Compound & Method & Remark & Result \\
\hline
the reaction SiHF* → SiF* + H* on Mo(111) & harmonic transition-state theory on r2SCAN+rVV10//rev-vdW-DF2 & the same calculation in rev-vdW-DF2 missed its lab check on barriers & log₁₀ of the forward rate constant kf (s⁻¹) at 200 °C 12.0; log₁₀ of the forward rate constant kf (s⁻¹) at 300 °C 12.2; log₁₀ of the forward rate constant kf (s⁻¹) at 400 °C 12.4; log₁₀(k_−1/s⁻¹), reverse step, per site with θ = 1 for each reacting adsorbate, T = 300 °C 8.6 \\
elementary step SiF3CH3* + * → CH3* + SiF3* on Ru(0001) & harmonic transition-state theory on optB88-vdW//rev-vdW-DF2 & the same calculation in rev-vdW-DF2 missed its lab check on barriers & log₁₀ of the forward rate constant kf (s⁻¹) at 200 °C 2.1; log₁₀ of the forward rate constant kf (s⁻¹) at 300 °C 3.6; log₁₀ of the forward rate constant kf (s⁻¹) at 400 °C 4.7; log₁₀(k_−1/s⁻¹), reverse step, per site with θ = 1 for each reacting adsorbate, T = 300 °C -1.1; log₁₀ of the surface reaction probability per collision from the gas phase at 300 °C -8.6 \\
elementary step CCHCHCHCCHCHC* + * → CCHCHCHC* + CHCHC* on Rh(111) & harmonic transition-state theory on optB88-vdW//rev-vdW-DF2 & the same calculation in rev-vdW-DF2 missed its lab check on barriers & log₁₀ of the forward rate constant kf (s⁻¹) at 200 °C 0.7; log₁₀ of the forward rate constant kf (s⁻¹) at 300 °C 3.0; log₁₀ of the forward rate constant kf (s⁻¹) at 400 °C 4.7; log₁₀(k_−1/s⁻¹), reverse step, per site with θ = 1 for each reacting adsorbate, T = 300 °C 3.4 \\
reaction (MeCp)* + O* → cyclo[C(CH2)CHCHCHCH]* + OH* on Ir(111) & harmonic transition-state theory on r2SCAN+rVV10//rev-vdW-DF2 & the same calculation in rev-vdW-DF2 missed its lab check on barriers; the barrier may be too low, as DFT didn't follow the whole path & base-10 logarithm of the per-site forward rate constant in s⁻¹ at 200 °C and unit coverages 2.0; base-10 logarithm of the per-site forward rate constant in s⁻¹ at 300 °C and unit coverages 3.9; base-10 logarithm of the per-site forward rate constant in s⁻¹ at 400 °C and unit coverages 5.2; log₁₀(k_−1/s⁻¹), reverse step, per site with θ = 1 for each reacting adsorbate, T = 300 °C 0.9 \\